First-principles data

| Crystal | Space group | System | Method | Remark | Result |
|---|---|---|---|---|---|
| Cu2GeS2Te | Imm2 | - | rVV10 | doubtful: it includes the strain energy of another functional's geometry | E_form -0.3 eV per atom |
| FePtPdNi | Pmm2 | -3.6% biaxial strain in the (100) plane | AM05 | - | near-Fermi-level density of states (DOS, window half-width ≈ 0.4 eV) 0.963 states/eV per atom; spin polarization near the Fermi level -52.87 %; maximum site-projected spin moment 3.065 μ_B |